Simulation summary

Sn2Sb2SeTe4 (No. 8), (010) surface plane, 12.2 Å film / PBE / electron affinity: 4.07 eV
Zn2PI (No. 156) / HSE06@PBE / calculated band gap: 1.75 eV
AlGa2ScO6 (No. 146), In substitutional on Ga (site 2 of 2), 1 in 8 / PBEsol / calculated widest gap near the Fermi level: 3.839 eV / calculated gap between filled and empty levels: 3.839 eV
AgYTe2 (No. 113), (100) surface plane, 6.9 Å film / PBEsol / electron affinity: 4.05 eV